Calculations on adsorbed SiHN(CH₂CH(CH₃)(O))(CH₃)₂ on the (111) surface of nickel with rev-vdW-DF2 yield a shortest bond from adsorbate O to surface Ni of 1.96 Å, a shortest bond from adsorbate Si to surface Ni of 2.16 Å, a longest C-C bond length within the adsorbate of 1.53 Å, a C-O bond length within the adsorbate of 1.43 Å, a longest C-N bond length within the adsorbate of 1.49 Å and a N-Si bond length within the adsorbate of 2.15 Å.